HSE06 predicts that N substituting for Si, plus added H, near the SiO2/Si(001) interface in structural model 2 (3.1 Å into the Si from interface 1) (remark: one site in one model) has a net magnetic moment (spin only) in charge state 0 of 0.00 μB.
r²SCAN+rVV10 gives acetylacetone (enol) adsorbed on Cu(100), with half a layer of Cl in fourfold hollows (c(2×2)) (coverage 0.99 per nm², intact) an E_def(surface) of 0.00 eV, a deformation energy of the adsorbate of 0.00 eV, an interaction energy of the deformed adsorbate and surface of -0.44 eV and a non-local van der Waals contribution to the adsorption energy of -0.33 eV.
r²SCAN with semicore states predicts that an In atom (bonded to 5 O at 2.06 to 2.24 Å) in amorphous In-Zn oxide (In:Zn = 1:1) (defect-free, quenched sample 5) (remark: such values missed their lab check, which had only other elements; a learned potential made the glass) has a quadrupole coupling constant C_Q of ¹¹⁵In of -151 MHz.
DD-r²SCAN gives the Sb vacancy in cubic gallium antimonide (net spin 1 μB at charge 0 and 0 μB at charge -1) (remark: one charge is never the lowest (negative U); the same atoms are lower as another defect) a configuration coordinate displacement ΔQ for the 0/-1 transition of 17.80 amu^½ Å and a largest atomic displacement between the 0 and -1 charge states of 1.10 Å.
transition-state theory on PBEsol predicts that an individual Au atom on the (110) surface of Rh (remark: the same calculation in r2SCAN+rVV10 missed its lab check on barriers) has a single-path hopping rate in the most favourable direction at 25 °C of 68 s⁻¹, a single-path hopping rate in the most favourable direction at 100 °C of 8300 s⁻¹, a single-path hopping rate in the most favourable direction at 250 °C of 2e+06 s⁻¹ and a single-path hopping rate in the most favourable direction at 400 °C of 4.2e+07 s⁻¹.
HSE06 gives monoclinic ZrO2:Al (P21/c), 12.5% cation-site substitution, compensating V_O on 3.12% of the O sites, dopants clustered on neighbouring sites (stress-free, Zr28Al4O62 cell) (remark: not checked against measurements) an average ion-clamped dielectric constant ε∞ of 4.32.
RPBE//rev-vdW-DF2 gives CHCCCH(ads) on RuAl(110) with Al/Ru termination (remark: the same calculation in rev-vdW-DF2 missed its lab check) a ΔE_ads (negative for stable adsorption) of -2.97 eV and an energy of formation from CH4(g) and H2(g) of 6.04 eV.
PW6B95-D3(BJ)//ωB97X-D3(BJ) gives the gas-phase abstraction reaction of Sn(CH3)4 with OH to give Sn(CH2)(CH3)3 and H2O (remark: the same calculation in ωB97M-V missed its lab check on activation energies) a doublet TS enthalpy relative to isolated reactants (T = 298 K) of -10.9 kJ mol⁻¹.
HSE06 predicts that an As vacancy near the interface of Al0.25Ga0.75As strained in-plane to the GaAs(001) lattice (3.5 Å into the GaAs from interface 1, at a site bonded to 4 Ga) (remark: one site in one model; this method missed its lab check) has an isotropic hyperfine coupling constant A_iso of the 69Ga nucleus with the most spin density, charge state 0 of 1800.9 MHz.
PBEsol on rescaled r²SCAN geometries gives the Cu-Cu pair (Cu on Ru's site) in Ru (P63/mmc) (96-site supercell) (remark: not checked against measurements; only an order of magnitude, with no vibrational entropy) a log₁₀ Keq for the pairing reaction X + Y ⇌ XY at 100 °C (dilute limit, concentrations normalized per host atom) of 3.8 and a log₁₀ Keq for the pairing reaction X + Y ⇌ XY at 400 °C (dilute limit, concentrations normalized per host atom) of 2.4.
r²SCAN-D4/SMD//B3LYP-D4 with 12 explicit outer waters predicts that the aqueous acid–base equilibrium [Mn(C6H4O2)(H2O)4] ⇌ H⁺ + [Mn(C6H4O2)(OH)(H2O)3]⁻ (ligand, in any protonation state: catecholate) (remark: the same calculation in ωB97M-V/SMD missed its lab check; the method's mean absolute error on like measurements is 2.6 log units) has a negative base-10 logarithm of the acid dissociation constant at 25 °C of 7.7.
PBE0-D3(BJ)/SMD//B3LYP-D4 predicts that aqueous H3PO4 etching of the Si–O bond of Si(OH)3-OC2H5 (cluster model of deposited SiO2) (3 further explicit waters, etchant at 1 mol/L, an alternative to the lowest path found, associative path) (remark: this method missed its lab check) has a maximum Gibbs energy rise from the reactants or any minimum to a later transition state at 25 °C of 60.9 kJ mol⁻¹.